Simulation summary

Crystal & Symmetry & Theory & Result \\
\hline
K$_2$CuF$_8$ & C2/m & DFT-HSE06 & calculated band gap 2.31 eV \\
Na4Ce2Br9 & P-3c1 & r2SCAN+U & E above hull 23 meV/atom; mass per unit volume 3.70 g/cm3 \\
Ti$_2$W & P$\bar{3}$m1 & DFT-r2SCAN & real relative permittivity (n² − k²) at 633 nm -3.5; ε$_2$ at 633 nm 15 \\
NH4BePO4 & Pna21 & DFT-r2SCAN & bulk/shear modulus ratio 1.74; longitudinal sound velocity 7.42 km s⁻¹; sound velocity v$_T$ (shear mode) 4.23 km s⁻¹; average sound velocity 4.70 km s⁻¹; Θ$_D$ 688 K; glass limit of κ$_{lat}$ 2.1 W m⁻¹ K⁻¹ \\
Li$_2$CuW$_2$O$_8$ & P$\bar{1}$ & r2SCAN+U & ⟨μ$_{spin}$(Cu)⟩ including induced moments 1 μB \\
C$_5$H$_8$BrIN$_2$OS & P$\bar{1}$ & r2SCAN+rVV10 & mean C Bader volume 7.7 Å³; mean H Bader volume 5.7 Å³; mean O Bader volume 18.5 Å³; mean N Bader volume 13.4 Å³; mean S Bader volume 29.3 Å³; mean I Bader volume 42.5 Å³ \\
Sc$_9$HfZr$_2$ & P4/mmm & DFT-r2SCAN & N(E$_F$) 1.18 per eV per atom \\
Ba2ZnSn3 & Pmm2 & DFT-r2SCAN & N(E$_F$) 0.43 per eV per atom \\